First-principles data

Crystal	Case	Method	Remark	Electric quadrupole coupling constant C_Q of the O-17 nucleus [MHz]	ηQ
a-InGaZnO4	O atom (bonded to 2 In, 1 Ga and 1 Zn; 3.26 Å from the defect) at an O vacancy holding one H (charge +1; as H on metal; the missing O was bonded to 3 In and 1 Ga; nearest metals In at 1.9 Å, In at 2.1 Å, Ga at 2.4 Å, In at 2.4 Å and Ga at 3.3 Å)	r²SCAN	such values missed their lab check; a learned potential made the glass; includes a lasting rearrangement of the glass	1.54	0.75